Simulation summary

According to PBEsol ΔSCF on r2SCAN+rVV10 geometries, a Se atom (bonded to 2 H, and to Ir of the surface) of intact adsorbed H2Se on Ir(111) (clean surface) (θ = 0.98 nm⁻²) (remark: its lab check passed, but had no case like this; its calibration, in a metal, may not carry over; at best metastable, as a reacted form is lower) has a Se 3d5/2 core-level binding energy (CLBE, Fermi-level reference, aligned to one measured peak) of 55.85 eV.